Calculated properties

Within r²SCAN with semicore states, a Ga atom (bonded to 4 O at 1.80 to 1.85 Å) (the higher in coupling of 2 such) in Ga2O3 in the amorphous state (pristine structure from quench run 6) (remark: such values missed their lab check; a learned potential made the glass) is found to have a quadrupole coupling C_Q of ⁷¹Ga of 14.1 MHz. A Sc_Al center in α-Al2O3 (lowest-energy configuration for each charge state) was studied in r²SCAN (remark: the supercell may bias an open shell's anisotropy; not checked against measurements), where its lowest principal value of the elastic dipole (positive if it expands the crystal) (charge -1, Fermi level at the valence band top) equals 5.6 eV, its middle principal value of the elastic dipole (positive if it expands the crystal) (charge -1, Fermi level at the valence band top) equals 22.9 eV and its highest principal value of the elastic dipole (positive if it expands the crystal) (charge -1, Fermi level at the valence band top) equals 22.9 eV. Within RPBE, a Si₂Ge≡Ge• centre near the SiO2/relaxed Si0.5Ge0.5(001) interface (0.9 Å into the Si0.5Ge0.5 from interface 1, total charge 0, reaction: Ge-H → bare Ge + H in a nearby bond) (remark: one path at one site in one model; the products have a lower arrangement; the same calculation in HSE06 missed its lab check) is found to have a reverse barrier of 0.24 eV and a reaction energy (final less initial state) of 1.63 eV. the gas-phase abstraction RhH(CO)4 + CF3 → Rh(CO)4 + CHF3 was studied in transition-state theory with Eckart tunneling on ωB97M-V//ωB97X-D3(BJ) (remark: not checked against measurements; overstated, as the saddle lies below the reactants), where its log10 of the reaction probability per collision (100 °C, high-pressure limit) equals -4.1, its log10 of the reaction probability per collision (200 °C, high-pressure limit) equals -4.2, its log10 of the reaction probability per collision (300 °C, high-pressure limit) equals -4.4 and its log10 of the reaction probability per collision (400 °C, high-pressure limit) equals -4.4. the Si2H6* → SiH3SiH2* + H* step on rhodium(111) carrying 2.5 preadsorbed N,N'-dimethylacetamidinate (Me-amd) ligands per nm² (1.57 nm² cell, Me-amd: N,N'-dimethylacetamidinate) was studied in harmonic transition-state theory on RPBE//rev-vdW-DF2 (remark: an adsorbate has partly split; the saddle has no imaginary mode on a rigid slab; the saddle is mainly another motion than the bond's breaking; further bonds break past the saddle), where its log10 of the backward rate constant in s⁻¹ (300 °C, per site at unit coverages) equals -15.7. Within RPBE, isolated Al(ads) at step B (triangular microfacet) of Au(111) (remark: the same calculation in r2SCAN+rVV10 missed its lab check on barriers; the adatom is metastable, as it's lower once it enters or rearranges the surface) is found to have a hopping barrier on the upper terrace of 0.014 eV, a hopping barrier along the step's foot of 0.061 eV, a barrier for descending the step by exchange, from its upper edge of 0.002 eV and a Ehrlich-Schwoebel barrier by exchange (descent saddle less terrace saddle) of -0.033 eV. Within r²SCAN, Mo diffusion along the coincidence interface of Rh(111) with Si-terminated 3C-SiC(111) (4:3 surface unit cells, twist angle 30°, in-plane strain in SiC of 0.7% and 0.7%) (remark: this method missed its lab check; an idealized interface) is found to have a migration barrier of the pair of substitutional Mo and a vacancy on Rh sites (along [-101]) of 2.19 eV and a migration barrier of the pair of substitutional Mo and a vacancy on Rh sites (along [1-21]) of 2.19 eV. The Cl_C–F_i complex in 4H-SiC [P6_3mc] (at the h site of C, total magnetic moment 1 μ_B for q = +1 and 0 μ_B for q = 0) was studied in HISS (remark: from an extrapolated curve; such barriers missed their lab check, and real ones can be far lower), where its classical capture barrier from the configuration-coordinate curves (hole capture at charge 0) equals 2.46 eV. Within LAK on r²SCAN geometries, a Ga atom (bonded to 5 O at 1.85 to 1.99 Å) in Ga-Zn-O in the amorphous phase (Ga:Zn at. ratio 1:1) (pristine structure from quench run 3) (remark: such values missed their lab check; a learned potential made the glass) is found to have a quadrupole coupling C_Q of ⁷¹Ga of -8.2 MHz. Within r²SCAN+rVV10//rev-vdW-DF2, Sc(Me-amd)3 adsorbed on Al/Sc-terminated Al3Sc(111) precovered with 2.0 Me-amd per nm² (2.03 nm² cell, Me-amd: N,N'-dimethylacetamidinate) (remark: the same calculation in rev-vdW-DF2 missed its lab check on clean surfaces; it binds differently on the clean surface) is found to have a change in adsorption energy from the clean surface (positive if weaker) of 1.88 eV. Within HISS, a regular Al-O bond near the interface of Al2O3 on Ge(001) (0.9 Å into the amorphous Al2O3 from interface 1, the upper (001) face of Ge against Al2O3, total charge 0, reaction: Al-O + H2O → Al-OH + H-O) (remark: one path at one site in one model; an end point may not be fully relaxed; the end is hardly a minimum; the climb out of an intermediate well exceeds this barrier; more than one step, with one saddle converged; not checked against measurements) is found to have a reverse barrier of 0.01 eV. Within G0W0@ωB97X-D3(BJ)//ωB97X-D3(BJ), gaseous IrF (name: iridium monofluoride) (remark: not checked against measurements) is found to have a binding energy of occupied level 7 (counted from the highest, with levels of like energy grouped) of 10.6 eV, a binding energy of occupied level 8 (counted from the highest, with levels of like energy grouped) of 11.1 eV, a binding energy of occupied level 9 (counted from the highest, with levels of like energy grouped) of 13.8 eV, a binding energy of occupied level 10 (counted from the highest, with levels of like energy grouped) of 14.5 eV, a binding energy of occupied level 11 (counted from the highest, with levels of like energy grouped) of 14.7 eV and a binding energy of occupied level 12 (counted from the highest, with levels of like energy grouped) of 15.4 eV. Cleavage along the (210) plane of SrO (strontium oxide) [Fm-3m] (cleaved between atomic layers 1.15 Å apart, each surface terminated by both Sr and O) was studied in r²SCAN (remark: on a k-mesh that may miss the band edges), where its calculated band gap (rigidly separated, far apart) equals 2.61 eV. Within rev-vdW-DF2, the reaction C2H6* → 2 CH3* on Al/Cu-terminated η2-CuAl(001) (axes b < c < a) (remark: this method missed its lab check) is found to have an activation barrier from the adsorbed reactant of 2.29 eV and an energy of the transition state relative to the gas-phase reactant of 2.07 eV. the oxidative attack of CH3C(O)OOH on the Ge–H bond of the SiGe model cluster Ge(GeH3)(SiH3)2-H in aqueous solution (oxidation by a one-step mechanism, 1 mol dm⁻³ etchant, 3 explicit water molecules added) was studied in ωB97M-V/C-PCM//B3LYP-D4 (remark: this method missed its lab check; the change with temperature is unreliable; B3LYP-D4 and ωB97M-V disagree, so the saddle may be misplaced; probably too high, as this functional overestimates saddles with a long O-O bond; ωB97M-V's barriers for Ge and SiGe are far above those from measured etch rates), where its log10 of the Eyring rate per bond in s⁻¹ (80 °C, 1 mol/L of etchant) equals -8.7. One impact of a neutral 50 eV Ar atom on bare W(110) (incident along the normal, on a line that passes 1.57 Å from W at the top and 1.69 Å from W at the top, slab at 0 K) was studied in r²SCAN molecular dynamics (remark: not checked against measurements; one trajectory, not a mean), where its number of the slab's bonds left broken equals 0.00.